DFT results

Rb4H4TeSSe2 (space group Cm) / DFT (r2SCAN) (remark: without LO-TO splitting) / highest-frequency Γ mode without LO–TO splitting 2643 1/cm